{"formula": "monoclinic titanium(IV) bromide (TiBr₄)", "sg": "#15", "case": "(001)-plane biaxial strain: +1.2%", "xc": "PBE+D3(BJ)", "calculated min. direct gap [eV]": 1.812}
{"formula": "hexagonal SbNbS₄", "sg": "#187", "case": "(0001)-plane biaxial strain: -1%", "xc": "PBE+D3(BJ)", "cell length a [Å]": 3.384, "unit-cell parameter c [Å]": 12.06, "ρ_calc [g/cm^3]": 4.759, "mean NN distance [Å]": 2.552, "min. Nb–1NN distance [Å]": 2.487, "maximum distance from Nb to its first-shell neighbors [Å]": 2.487}
{"formula": "anatase TiO2", "sg": "I41/amd", "case": "at 6 GPa", "xc": "PBEsol", "remark": "doubtful: it includes the strain energy of another functional's geometry", "relative enthalpy ΔH (vs. fluorite phase) [meV atom⁻¹]": -169.9}
{"formula": "orthorhombic K₂CoTiO₄", "sg": "#25", "xc": "MACE-MPA-0 (machine-learned potential)", "lowest zone-center optical phonon frequency (negative if imaginary) [cm^-1]": -393.4}
{"formula": "Hg2Zn5S6Se", "sg": "R3m", "xc": "PBE", "remark": "doubtful: the gap is so narrow that the bands may be crossed or inverted", "calculated E_gap [eV]": 0.05}
{"formula": "HfPtS₄", "case": "isolated sheet", "xc": "HSE06@PBE", "E_vac − E_CBM [eV]": 4.95}
{"formula": "trigonal Cd₃MnAs₂I₂", "sg": "#156", "case": "spins antiparallel between neighbouring (0001) planes", "xc": "PBEsol", "largest atomic spin magnetic moment [Bohr magnetons]": 4.201, "E − EFM (FM-initialized reference) [meV per Mn atom]": 18.54}
{"formula": "orthorhombic CuNiF₄", "sg": "#65", "xc": "r2SCAN", "largest atomic spin magnetic moment [Bohr magnetons]": 1.791}
{"formula": "hexagonal SnC₁₁", "sg": "#187", "xc": "rev-vdW-DF2", "E_f [eV/atom]": 1.87}
{"formula": "monoclinic GeTi₂O₆", "sg": "#5", "xc": "HSE06", "calculated E_gap [eV]": 5.56}
{"formula": "monoclinic Si₂CO₆", "sg": "#5", "case": "at 2.5 GPa", "xc": "HSE06@PBE", "calculated min. direct gap [eV]": 8.576}
{"formula": "monoclinic WMoGeSi₃", "sg": "#6", "case": "(001)-plane biaxial strain: +1%", "xc": "PET-MAD-S 1.6 (machine-learned potential)", "cell volume per atom [A^3/atom]": 14.0}
{"formula": "Sn3GeO8", "sg": "P2", "case": "+2% uniaxial strain along [010], other dimensions held", "xc": "rigid-ion Morse (force field)", "strain energy per atom [meV atom⁻¹]": 4.812, "σ (uniaxial, tension positive) [GPa]": 6.734}
{"formula": "orthorhombic ZrVSiGe", "sg": "#25", "case": "at 10 GPa", "xc": "PET-MAD-S 1.6 (machine-learned potential)", "cell volume per atom [A^3/atom]": 15.2}
{"formula": "SnGeSe4", "sg": "P-3m1", "xc": "MS2", "remark": "doubtful: it includes the strain energy of another functional's geometry", "E_f [eV/atom]": -0.26}
{"formula": "hexagonal MoAg", "sg": "#187", "xc": "MACE-MPA-0 (machine-learned potential)", "lowest zone-center optical phonon frequency (negative if imaginary) [cm^-1]": 68.71}
{"formula": "trigonal Ag₂Al₃", "sg": "#164", "xc": "PBE+D3(BJ)", "density of states within about 0.2 eV of the Fermi energy [states/eV per atom]": 0.317}
{"formula": "half-Heusler YNiBi", "sg": "F-43m", "xc": "LDA", "cell volume per atom [A^3/atom]": 21.2}
{"formula": "tetragonal Sr₃Fe₂O₅Br₂", "sg": "#139", "case": "+2.25% uniaxial strain parallel to [001]", "xc": "PBE+D3(BJ)", "mean transverse strain ε_trans [%]": -0.246}
{"formula": "anatase hafnium(IV) oxide", "sg": "#141", "xc": "PBE0@PBE", "calculated min. direct gap [eV]": 7.239, "experimental value": "HfO2 (phase not stated): smallest direct gap 5.9 eV"}
{"formula": "Cd5ZnS5Se", "sg": "P3m1", "xc": "r2SCAN", "remark": "doubtful: it includes the strain energy of another functional's geometry", "E_f [eV/atom]": -0.79}
{"formula": "trigonal SnSi₂", "sg": "#156", "case": "(0001)-plane biaxial strain: -3.6%", "xc": "PBE", "density of states within about 0.4 eV of the Fermi energy [states/eV per atom]": 0.254, "average in-plane stress (tensile positive) [GPa]": -4.874}
{"formula": "Si3C", "sg": "P-4m2", "case": "+2.4% biaxial strain in the (001) plane", "xc": "PBEsol", "remark": "without LO-TO splitting", "highest Γ-point phonon frequency [cm^-1]": 599}
{"formula": "monoclinic La₂Ir₂Ga₃Sb₃", "sg": "#8", "xc": "PET-MAD-S 1.6 (machine-learned potential)", "remark": "without LO-TO splitting", "highest Γ-point phonon frequency [cm^-1]": 235}
{"formula": "monoclinic GeSi₁₁", "sg": "#8", "case": "(001)-plane biaxial strain: -0.8%", "xc": "r2SCAN", "cell length a [Å]": 14.23, "b lattice parameter [Å]": 3.814, "unit-cell parameter c [Å]": 9.238, "ρ_calc [g/cm^3]": 2.630, "mean NN distance [Å]": 2.344, "min. Si–1NN distance [Å]": 2.336}
{"formula": "cubic ZnNi₂O₄", "sg": "#227", "case": "(111)-plane biaxial strain: +1.2%", "xc": "PBE", "net magnetization [Bohr magnetons per atom]": 0.29}
{"formula": "orthorhombic AuIn", "sg": "#65", "xc": "PBE", "maximum distance from Au to its first-shell neighbors [Å]": 2.862}
{"formula": "SnSi2Ge3", "sg": "Imm2", "case": "-1.2% biaxial strain in the (001) plane", "xc": "PBE", "remark": "doubtful: the gap is so narrow that the bands may be inverted", "harmonic mean of the directional hole effective masses [mₑ]": 0.059}
{"formula": "rhombohedral MgZnSiGeO₆", "sg": "#146", "case": "(0001)-plane biaxial strain: -3%", "xc": "HSE06", "calculated min. direct gap [eV]": 5.724}
{"formula": "Hf3CN2", "sg": "Immm", "xc": "PBEsol", "cell volume per atom [A^3/atom]": 11.6}
{"formula": "wurtzite Si₀.₅Ge₀.₅", "sg": "#186", "xc": "PBE", "cell length a [Å]": 3.943, "unit-cell parameter c [Å]": 6.512, "ρ_calc [g/cm^3]": 3.815, "mean NN distance [Å]": 2.419}
{"formula": "cubic RuNi₂Ga", "sg": "#225", "xc": "LAK", "net magnetization [Bohr magnetons per atom]": 0.68}